Computed values

At the r2SCAN+D3(BJ)-ATM+SOC level, the (10-10) facet of hexagonal BaIrGa2 (space group P6_3/mmc) (3.7 Å film) shows an average DOS within approximately ±0.2 eV of the Fermi level of 0.729 states/eV per atom.
According to hybrid DFT (HSE06), neutral Ar in an interstitial position in tetragonal Ta4Ni5Sn5 (space group I-4) (28-atom cell, from the pure elements) (remark: doubtful: it includes the strain energy of another functional's geometry) has an energy of formation of 4.16 eV.
According to DFT (PBEsol), the (010) facet of orthorhombic ordered AgCl0.5Br0.5 (space group Fmm2) (17.7 Å film) has an IP of 6.04 eV.
At the DFT (PBEsol) level, the (110) facet of tetragonal MgTiTa (space group P4/nmm) (4.6 Å film) shows an average DOS within approximately ±0.2 eV of the Fermi level of 1.614 states/eV per atom.
According to GAM, tetragonal BaGeAs2 (space group I-42d) (remark: doubtful: the gap is so narrow that the bands may be inverted) has an effective mass of electrons of 0.34 mₑ.
At the r2SCAN+SOC level, the (110) facet of orthorhombic Ti2Ru (space group Cmcm) (8.9 Å film) shows an average DOS within approximately ±0.2 eV of the Fermi level of 0.916 states/eV per atom.
At the DFT (PBEsol) level, the (11-20) facet of trigonal RbMgCrBr6 (space group P312) (10.0 Å film) shows a net spin moment of 0.33 μB/atom.
At the SevenNet-0 (machine-learned potential) level, cubic Sr3Pt4Zn4 (space group I-43m) shows a bulk modulus B0 of 73 GPa.